## BaZr(BO3)2 [R-3c], (0001) surface
DFT (r2SCAN) results
surface energy: 0.72 J/m2

## Ta$_{2}$Si (ditantalum silicide) [Pnma], (112) surface
DFT (r2SCAN) results
surface energy: 2.59 J/m2

## InY$_{3}$N [Pm$\bar{3}$m], (100) surface
DFT (r2SCAN) results
surface energy: 1.17 J/m2

## DyAlO$_{3}$ (dysprosium aluminate) [Pnma], (120) surface
r2SCAN+rVV10 results
surface energy: 2.14 J/m2